Within PBEsol, the neutral Cu vacancy (V_Cu) (next to 8 Pd and 4 Sn) in cabriite (SnCuPd2) (32-atom cell, from the pure elements) is found to have a formation energy E_f of 0.45 eV. A neutral Cl vacancy (2-fold site) in a sheet of LiZnCl3 (40-atom cell, from the pure elements) was studied in LDA (remark: doubtful: it includes the strain energy of another functional's geometry), where its formation energy E_f equals 4.08 eV. A neutral K vacancy in KCu4S3 (space group P4/mmm) (32-atom cell, from the pure elements) was studied in HSE06 (remark: doubtful: it includes the strain energy of another functional's geometry), where its formation energy E_f equals 2.89 eV. The neutral Fe vacancy (V_Fe) (12-fold site) in Fe9W2Sc (space group R-3m, rhombohedral) (36-atom cell, from the pure elements) was studied in PBEsol, where its formation energy E_f equals 1.73 eV. Within PBEsol, a neutral Ni antisite on the Ru site (Ni_Ru) in CuNi6Ru (space group P4/mmm, tetragonal) (32-atom cell, from the pure elements) is found to have a formation energy E_f of -0.30 eV. A neutral C interstitial defect (C_i) in Ir2BaB2 (space group I4/mmm, tetragonal) (25-atom cell, from the pure elements) was studied in TM (remark: doubtful: it includes the strain energy of another functional's geometry), where its formation energy E_f equals 0.38 eV. A neutral Ti vacancy in K2TiWN4 (space group I-4) (40-atom cell, from the pure elements) was studied in vdW-DF2 (remark: doubtful: it includes the strain energy of another functional's geometry), where its formation energy E_f equals 11.26 eV. A neutral In vacancy in Ca4InSb (space group P4/mmm) (24-atom cell, from the pure elements) was studied in TM (remark: doubtful: it includes the strain energy of another functional's geometry), where its formation energy E_f equals 2.14 eV.